Simulation summary

| Crystal | Space group | Case | Method | Remark | Result |
|---|---|---|---|---|---|
| (001)-oriented YRu4P2 surface | P42/mnm | film thickness 3.7 Å | DFT-PBEsol | - | work function 4.33 eV |
| Ta10Ga6N | P-31m | Ge substituting for Ga, 1 in 12 | HSE12s | doubtful: the average over energy may be far from the value at the Fermi level itself, and can even change the other way | DOS near E_F (about ±0.4 eV) 0.290 states/eV per atom |
| Hf6ZrNbN8 | C2 | - | PET-OMat-S (machine-learned potential) | - | K_0 254 GPa |
| PbGe3O8 | P2 | - | DFT-r2SCAN | - | average distance between Pb and its 6 nearest neighbours 2.139 angstrom; average distance between Ge and its 6 nearest neighbours 1.918 angstrom |